First-principles data

## hydroxylated wz-ZnO(0001) (5.6 μ-OH nm⁻²), N atom (in C6H18N3Zr; bonded to 2 C and Zr) of the adsorbed product of the step O-H* + Zr(NMe2)4 → O-Zr(NMe2)3* + HNMe2, adsorbed at a surface density of 0.92 × 10¹⁴ per cm²
r2SCAN+rVV10 results
remark: the slab has an unscreened polarization field; the product may have lower forms
d_min(N–C): 1.44 Å
N-C bond length (max): 1.45 Å
bonded N–Zr distance: 2.06 Å
height above the topmost non-hydrogen atom of the adsorbate-free surface: 3.4 Å

## bare Mo(110) slab, N atom (in C6H18N3Ti; bonded to 2 C and Ti) of the adsorbed product of the step Ti(NMe2)4 → Ti(NMe2)3* + NMe2*, adsorbed at a surface density of 0.89 × 10¹⁴ per cm²
r2SCAN+rVV10 results
remark: the product may have lower forms
d_min(N–C): 1.44 Å
N-C bond length (max): 1.45 Å
bonded N–Ti distance: 1.91 Å
height above the topmost non-hydrogen atom of the adsorbate-free surface: 3.7 Å